Computed values

1. bare amorphous InGaZnO₄ substrate, surface Ga atom (bonded to 3 O, and to N of the adsorbate; 1.8 Å below the adsorbate-free surface's top heavy atom; one of 2 alike) beside the adsorbed product of the step Ta(NMe2)5 → Ta(NMe2)4* + NMe2*, coverage 0.86 per nm²: HSE06 ΔSCF on r²SCAN+rVV10 geometries (remark: its lab check passed, but had no case like this; one small patch, and a learned potential made the glass; its calibration, in a metal, may not carry over; the product may have lower forms) Ga 2p3/2 XPS binding energy referred to the vacuum level of the surface before adsorption and calibrated to a single measured peak 1122.95 eV